[r²SCAN+rVV10] SrNiF₄(010) surface [Cmc2₁, No. 36], 21.5-Å-thick slab (remark: not the ground state): highest spin magnetic moment among all atomic sites = 1.763 μ_B
[DFT (PBEsol)] FeIrGa [P-62m, No. 189]: B0 = 202 GPa
[DFT (PBEsol)] t-ZrO₂, tellurium substituting for zirconium (TeZr), 1 of 8 replaced: cell parameter a = 3.611 Å, cell length c = 5.214 Å, average bond length at the dopant site (4 nearest neighbors) = 2.090 Å, atomic volume change ΔΩ/Ω0 = 2.197 %
[vdW-DF2] Nb₅Au₂ [I4/mmm, No. 139], neutral niobium vacancy (VNb) (next to 14 Nb), supercell of 35 atoms: density of states within about 0.4 eV of the Fermi energy = 0.990 states/eV per atom
[r2SCAN meta-GGA] Ni₃Pt₄In [Pmmm, No. 47]: average volume per atom = 14 A^3/atom
[HSE06 hybrid DFT] ordered MgIn₀.₅Al₁.₅O₄ [C2/m, No. 12], silicon substituting for aluminum (SiAl) (4-fold site), 1 of 6 replaced: theoretical width of the largest electronic gap close to EF = 4.419 eV, theoretical occupied-unoccupied gap = 0.000 eV
[DFT (PBEsol)] ordered Ca₃Sn₀.₅Si₀.₅O [Fm-3m, No. 225]: B0 = 63 GPa
[r2SCAN meta-GGA] Sr₄Zn(101) surface [I4/m, No. 87], 3.7-Å-thick slab: vacuum work function = 2.6 eV
[r2SCAN meta-GGA] MnFe₂Co₄Pd₂ [P3m1, No. 156], gallium substituting for cobalt (GaCo) (next to 9 Co and 3 Pd), x_Ga = 25%: density of states within about 0.4 eV of the Fermi energy = 0.716 states/eV per atom, spin polarisation near the Fermi level = -45.38 %, total spin moment ms of the cell = 14.72 μ_B, highest spin magnetic moment among all atomic sites = 3.237 μ_B
[DFT (PBEsol)] CdHg₂Te₃ [F222, No. 22], gallium substituting for mercury (GaHg), 1 of 10 replaced: cell parameter a = 3.153 Å, b-axis lattice constant = 8.176 Å, cell length c = 24.75 Å, average bond length at the dopant site (6 nearest neighbors) = 3.021 Å, atomic volume change ΔΩ/Ω0 = -0.208 %
[r2SCAN meta-GGA] Hf₂TiS₅Se, antimony substituting for hafnium (SbHf) (next to 6 S) in a sheet, x_Sb = 16.7% (remark: doubtful): total spin moment ms of the cell = 0.500 μ_B, highest spin magnetic moment among all atomic sites = 0.067 μ_B
[r2SCAN meta-GGA] Mg₃RhAl₃Si₂ [P31m, No. 157], neutral silicon antisite on the magnesium site (SiMg), supercell of 54 atoms: mean radial shift ⟨Δr⟩ of the defect's first neighbours (negative if inward) = -0.051 Å, max. displacement of host atoms = 0.158 Å
[DFT (PBEsol)] Ta₂NbMo₈(001) surface [C2/m, No. 12], 6.8-Å-thick slab: vacuum work function = 3.9 eV
[HSE06 hybrid DFT] Ca₂La₂Ru [P2/m, No. 10], iridium substituting for ruthenium (IrRu), 1 of 6 replaced: density of states within about 0.4 eV of the Fermi energy = 0.750 states/eV per atom
[r2SCAN meta-GGA] RuRh₂NiAl₄ [Amm2, No. 38], cobalt substituting for nickel (CoNi), 1 of 4 replaced: ΔE_sub = 0.2 eV
[DFT (PBEsol)] NbN [P-62m], Ti substituting for Nb (3-fold site), 1 in 18: density of states within about 0.4 eV of the Fermi energy = 0.112 states/eV per atom